Calculated properties

Within SevenNet-0+D3(BJ) (machine-learned potential), NaAlTe2 (space group P-3m1) is found to have a volume per atom of 26.3 Å³ per atom.
Within MS1, trigonal CGd2N2O2 (space group P-3m1) (biaxial ε_∥ = +0.75%, (0001) plane) (remark: doubtful) is found to have an electron effective mass of 5.16 m_0.
Within SevenNet-0 (machine-learned potential), hexagonal AgCuRb2Te2 (space group P-6m2) (remark: without LO-TO splitting) is found to have a highest-frequency Γ mode without LO–TO splitting of 160 1/cm.
tetragonal AgK5O2Pd (space group P4/mmm) was studied in MACE-MPA-0 (machine-learned potential), where its elastic modulus C44 equals 6.93 GPa, its Poisson's ratio (Hill) equals 0.242, its longitudinal acoustic velocity (polycrystalline average) equals 3.318 km/s, its polycrystalline shear wave velocity equals 1.935 km/s and its Debye temperature derived from elastic moduli equals 204.8 K.